YScCTe in P6₃mc, No. 186
functional: OFR2
N(E) within ~0.2 eV of E_F: 0.192 states/eV per atom

Lu₆In₂N in Fm-3m, No. 225
functional: vdW-DF-cx
N(E) within ~0.2 eV of E_F: 0.839 states/eV per atom

MgLa₄Ag₂Zn in R-3m, No. 166, +1% [0001] uniaxial strain
functional: r²SCAN+D3(BJ)-ATM
N(E) within ~0.2 eV of E_F: 1.029 states/eV per atom
ΔE vs. the undeformed cell: 0.586 meV per atom
applied uniaxial stress (σ > 0 for tension): 0.659 GPa

MnPtAu2 in P4/mmm
functional: PBEsol+SOC
remark: not the ground state
N(E) within ~0.2 eV of E_F: 0.255 states/eV per atom
maximum site-projected spin moment: 4.052 Bohr magnetons
maximum absolute site-resolved orbital moment m_orb: 0.037 Bohr magnetons

Ru3Co in Immm, on the lattice of Fe3Co
functional: r²SCAN
N(E) within ~0.2 eV of E_F: 0.971 states/eV per atom
average Fermi velocity: 3.676 10⁵ m/s
spin polarization ratio near the Fermi energy: 0.40 %
maximum site-projected spin moment: 1.891 Bohr magnetons

rhenium ditelluride in P-3m1, No. 164
functional: DFT-LDA
N(E) within ~0.2 eV of E_F: 0.853 states/eV per atom
average Fermi velocity: 2.828 10⁵ m/s
spin polarization ratio near the Fermi energy: 41.50 %
maximum site-projected spin moment: 0.839 Bohr magnetons

Ir₂AgCuAl₆ in P3m1, No. 156, in the unit cell of Ni₂AgCuAl₆
functional: r²SCAN
N(E) within ~0.2 eV of E_F: 0.238 states/eV per atom

CoPt2Cu2Al in Fmm2
functional: EV93
N(E) within ~0.2 eV of E_F: 0.833 states/eV per atom
spin polarization ratio near the Fermi energy: -34.40 %
maximum site-projected spin moment: 1.462 Bohr magnetons

V₅Pb in Cmmm, No. 65
functional: GGA-PBEsol
N(E) within ~0.2 eV of E_F: 0.922 states/eV per atom
polycrystalline shear modulus in the Voigt-Reuss-Hill approximation: 71.98 GPa
VRH-averaged elastic modulus E: 189.6 GPa
Voigt-Reuss-Hill Poisson ratio ν_VRH: 0.317
longitudinal wave speed c_L in a polycrystal: 5.525 km s⁻¹
v_t (polycrystal): 2.860 km s⁻¹

VFe8 in I4/mmm, +1.5% biaxial strain in the (001) plane, other dimensions held
functional: r²SCAN
remark: doubtful
N(E) within ~0.2 eV of E_F: 0.535 states/eV per atom
spin polarization ratio near the Fermi energy: -35.71 %
maximum site-projected spin moment: 2.531 Bohr magnetons

Nb3SnC in Cmcm
functional: TASK
N(E) within ~0.2 eV of E_F: 0.545 states/eV per atom

Os₃Al in Fm-3m, No. 225
functional: GGA-PBEsol
N(E) within ~0.2 eV of E_F: 1.052 states/eV per atom
average Fermi velocity: 2.573 10⁵ m/s

W3S2 in I4/mmm, on the lattice of Nb3S2
functional: optB88-vdW
N(E) within ~0.2 eV of E_F: 0.888 states/eV per atom

Zr₃TiV₂Ge₄ in Amm2, No. 38
functional: r²SCAN
N(E) within ~0.2 eV of E_F: 0.547 states/eV per atom

Pd₃Ge in Fm-3m, No. 225
functional: r²SCAN
N(E) within ~0.2 eV of E_F: 0.441 states/eV per atom
average Fermi velocity: 7.725 10⁵ m/s

Cd₅STe₄ in R-3m, No. 166
functional: WC
N(E) within ~0.2 eV of E_F: 0.378 states/eV per atom

AgCuZn4 in C2/m, -4.5% biaxial strain in the (100) plane
functional: GGA-PBEsol
N(E) within ~0.2 eV of E_F: 0.210 states/eV per atom
ΔE vs. the undeformed cell: 24.70 meV per atom
direction-averaged in-plane stress σ_ip (positive for tension): -5.195 GPa

Hf₅Al₂N₃ in R-3m, No. 166, +1% axial strain along [11-20] at fixed cross-section
functional: r²SCAN
N(E) within ~0.2 eV of E_F: 0.317 states/eV per atom
ΔE vs. the undeformed cell: 1.613 meV per atom
applied uniaxial stress (σ > 0 for tension): 3.476 GPa

La₂Mn₂CSi₂ in C2/m, No. 12
functional: GGA-PBEsol
remark: doubtful: the average over energy may be far from the value at the Fermi level itself, and can even change the other way
N(E) within ~0.2 eV of E_F: 0.882 states/eV per atom

V2Co3Ni3 in Pmmm
functional: GAM
remark: doubtful
N(E) within ~0.2 eV of E_F: 0.728 states/eV per atom
spin polarization ratio near the Fermi energy: -90.03 %
maximum site-projected spin moment: 1.052 Bohr magnetons

MgTi₂C in R-3m, No. 166, [11-20]–[0001] shear strain: +1.8%
functional: r²SCAN
N(E) within ~0.2 eV of E_F: 0.499 states/eV per atom
average Fermi velocity: 3.019 10⁵ m/s
ΔE vs. the undeformed cell: -0.058 meV per atom
stress in shear: 0.126 GPa

Ti₂Tl₃ in Fdd2, No. 43, [001]–[010] shear strain: +3.6%
functional: GGA-PBEsol
N(E) within ~0.2 eV of E_F: 0.721 states/eV per atom
ΔE vs. the undeformed cell: 3.068 meV per atom
stress in shear: 1.307 GPa

Cd₃MgS₃Se in P4/mmm, No. 123
functional: DFT-LDA
N(E) within ~0.2 eV of E_F: 0.143 states/eV per atom

Nb₂VCr in P4/mmm, No. 123
functional: WC
N(E) within ~0.2 eV of E_F: 1.379 states/eV per atom
average Fermi velocity: 4.016 10⁵ m/s

TiPtGe₂ in Pmc2₁, No. 26
functional: optB88-vdW
N(E) within ~0.2 eV of E_F: 0.599 states/eV per atom

K3RhO4 in I4/mmm
functional: vdW-DF2
N(E) within ~0.2 eV of E_F: 0.507 states/eV per atom
spin polarization ratio near the Fermi energy: 98.40 %
maximum site-projected spin moment: 0.920 Bohr magnetons

Ir₄BSi in C2/m, No. 12
functional: r²SCAN
N(E) within ~0.2 eV of E_F: 0.540 states/eV per atom

Ag7Cu in Fm-3m, on the lattice of Pt7Cu
functional: GGA-PBEsol
N(E) within ~0.2 eV of E_F: 0.270 states/eV per atom

CsCl-type InLa in Pm-3m
functional: rVV10
N(E) within ~0.2 eV of E_F: 0.614 states/eV per atom
average Fermi velocity: 3.288 10⁵ m/s
polycrystalline shear modulus in the Voigt-Reuss-Hill approximation: 20.57 GPa
VRH-averaged elastic modulus E: 54.36 GPa
elastic modulus C11: 61.81 GPa
elastic modulus C12: 45.11 GPa

PdAuAg₂In₆ in P2, No. 3
functional: SCAN+rVV10
remark: doubtful: the k-mesh, or the interpolation on it, may be too coarse
N(E) within ~0.2 eV of E_F: 0.340 states/eV per atom

Hf₃Sn in P6₃/mmc, No. 194
functional: GGA-PBEsol
N(E) within ~0.2 eV of E_F: 0.734 states/eV per atom

Mn₅Ni in P-62m, No. 189
functional: MS-B86bl
N(E) within ~0.2 eV of E_F: 1.254 states/eV per atom